Calculated properties

Task: estimate the PBEsol result for Ca4ZnSe5 in R-3m.
Answer: ΔHf -1.7 eV atom⁻¹

Task: estimate the r²SCAN result for lead cadmium telluride (PbCd₂Te₃) in C2/c.
Answer: ΔHf -0.4 eV atom⁻¹

Q: What does LDA give for HgBe₃S₃Te in P3m1 (remark: doubtful: it includes the strain energy of another functional's geometry)?
A: The ΔHf is -0.6 eV atom⁻¹.

Task: estimate the PBEsol result for Y2Nb3FeGe4 in C222.
Answer: ΔHf -0.6 eV atom⁻¹

Q: What does PBEsol give for FeTe5 in Cmmm?
A: The ΔHf is 0.1 eV atom⁻¹.

Q: What does r2SCAN+SOC give for the Rh-Mg-Al compound Rh₅MgAl₄ in P4/mmm?
A: The ΔHf is -1.1 eV atom⁻¹.

Q: What does r2SCAN+SOC give for ordered Zr₀.₇₅Ti₀.₂₅As in P3m1 (remark: doubtful: it includes the strain energy of another functional's geometry)?
A: The ΔHf is -1.3 eV atom⁻¹.

Q: What does RPA@r2SCAN give for Sc₂NAs in R-3m?
A: The ΔHf is -1.5 eV atom⁻¹.

Task: estimate the PET-MAD-S 1.6 (machine-learned potential) result for Na4AuI2Cl in P-1.
Answer: ΔHf -1.3 eV atom⁻¹

Q: What does r²SCAN give for the Fe-Co-Cd compound FeCo₃Cd₄ in P4/mmm (remark: doubtful: it includes the strain energy of another functional's geometry)?
A: The ΔHf is 0.3 eV atom⁻¹.

Task: estimate the HSE06 result for the Pt-Pb compound Pt₂Pb₅ in R-3m.
Answer: ΔHf -0.2 eV atom⁻¹

Q: What does PBEsol give for ZrTi5O8 in Cmmm?
A: The ΔHf is -2.9 eV atom⁻¹.

Task: estimate the PET-OMat-S (machine-learned potential) result for the Cr-Fe-Ru compound CrFe₂Ru in I4/mmm.
Answer: ΔHf 0.1 eV atom⁻¹

Q: What does HSE06 give for the Mg-Ta-Co compound MgTaCo₂ in Fm-3m (remark: doubtful: it includes the strain energy of another functional's geometry)?
A: The ΔHf is -0.1 eV atom⁻¹.

Q: What does r²SCAN give for PbGe₃C₂ in P3m1?
A: The ΔHf is 0.8 eV atom⁻¹.

Q: What does PBEsol give for ordered Sr₀.₂₅Ca₀.₇₅Au in P3m1?
A: The ΔHf is -0.5 eV atom⁻¹.